Computed values

crystal & case & method & average Pd-H bonding distance, added atoms to substrate atoms [angstrom] \\
\hline
Pd/Si-terminated Fe2P-type Pd2Si(0001) with one adsorbed H atom per cell & cut with its top layer 1.75 Å above the next (Pd/Si) layer, termination variant 1, 145 Å² surface cell & r2SCAN & 1.92 \\